Simulation summary

Crystal	Space group	Case	Theory	Result
CuGeVO4	Cmcm	-	PBE+U	cell parameter a 5.612 Å; cell length b 8.780 Å; c 6.407 Å
lithium copper iron fluoride (LiCuFeF6)	P4_2nm	-	PBE+U	cell parameter a 4.660 Å; c 9.455 Å
manganese nickel oxide (Mn9Ni3O16)	C2	-	PBE+U	cell parameter a 8.358 Å; cell length b 8.014 Å; c 9.498 Å; angle β between the conventional lattice vectors a and c 90.30 deg
Ti4InAlN2	P-6m2	-2.4% biaxial strain in the (11-20) plane	PBEsol	cell parameter a 2.968 Å; c 13.40 Å; ρ 5.757 g/cm^3; average nearest-neighbor distance ⟨d_NN⟩ 2.233 Å; shortest bond length from Al to its first coordination sphere 2.760 Å; maximum distance from Al to its first-shell neighbors 3.058 Å